compound; symmetry; theory; remark; formation enthalpy [eV/atom]
CdGa2Se2Te2; C2; SCAN+rVV10; -; -0.5
Hf2AlN; Immm; SevenNet-l3i5 (machine-learned potential); -; -0.8
TaW2N3; P4/mmm; RPA@r2SCAN; doubtful: it includes the strain energy of another functional's geometry; -0.5
Lu2AsBi; R-3m; optB86b-vdW; -; -1.1